Simulation summary

r2SCAN meta-GGA run on HfZrCoNi [No. 38] finished: shear modulus = 37.5 GPa, Young's modulus = 104 GPa, Poisson ratio = 0.38, density = 9.98 g/cm³, hydrostatic bulk modulus = 147 GPa, universal anisotropy index = 3.6